Simulation summary

Crystal; Symmetry; System; Theory; Result
Ca₂LaY₅Te₈; C2/m, No. 12; -; r²SCAN+rVV10; enthalpy of formation -1.66 eV atom⁻¹
CsGaSb₄; Pnma, No. 62; -; r2SCAN meta-GGA; theoretical Eg^dir 0.63 eV
ordered Ge₀.₇₅Si₀.₂₅S₂; C2, No. 5; -; DD-RSH-CAM with spin-orbit coupling; theoretical band gap Eg 3.36 eV
Sc₂PdGe₃; P6₃/mmc, No. 194; -; r²SCAN, with a core hole; "site-averaged palladium 3d5/2 XPS binding energy calculated with a core hole 337.23 eV; range of Pd 3d5/2 core-level binding energies across sites 0.00 eV"
PaHf; P4/mmm, No. 123; -; r2SCAN meta-GGA; "ρ_calc 14.25 g/cm^3; decomposition energy ΔEd (compound minus competing phases) 142 meV/atom; cohesive energy 6.23 eV atom⁻¹; total DOS at the Fermi energy 1.61 per eV per atom"
Li2MgSi; F-43m; -; r2SCAN meta-GGA; compression modulus 47 GPa
MnCN₂; I4̄2d, No. 122; -; r2SCAN meta-GGA; "largest atomic magnetic moment 3.69 μB; net magnetization 0.00 T; min(E_non-FM) − EFM -485.9 meV per magnetic atom"
Mg3TeSe2; P63/mmc; -; r²SCAN+rVV10; magnetization M 0.00 μB/atom
ZnSb2; Pna21; -; r2SCAN meta-GGA; average volume per atom 31.2 Å3/atom
NdMnB₄; Pbam, No. 55; (021) face; r2SCAN meta-GGA; vacuum work function 3.53 eV
LiBiTe₂; Fdd2, No. 43; (100) face; r²SCAN+rVV10; surface energy 0.35 J/m²
HfGeO₄; Cmmm, No. 65; temperature: 300, grain: 20; Boltzmann equation in PET-MAD, on a structure that the potential relaxed and DFT didn't; orientationally averaged lattice thermal conductivity κ_lat with grain-boundary scattering (d = 20 nm, T = 300 K, ML potential, BTE) 7.87 W/m·K
CuBe₃AlO₅; P3m1, No. 156; -; r2SCAN meta-GGA; enthalpy of formation -2.70 eV atom⁻¹
V₅C₄; I4/m, No. 87; -; DFT (PBEsol); enthalpy of formation -0.60 eV atom⁻¹
Mg₆NbO₈; Cmmm, No. 65; -; r2SCAN meta-GGA; enthalpy of formation -2.85 eV atom⁻¹
NaCuAl₂Te₄; C2, No. 5; -; r²SCAN+rVV10; "rigidity modulus 15 GPa; modulus of elasticity in tension 39 GPa"